fluorine at the Σ9 (221)[1-10] symmetric tilt grain boundary in fcc rhodium (replacing Rh at the most compressed boundary site, coverage of one solute atom per 0.87 nm²) was studied in r2SCAN (remark: this method missed its lab check), where its dopant or impurity segregation energy, bulk Rh substitutional site as zero (negative if trapped) equals -0.31 eV.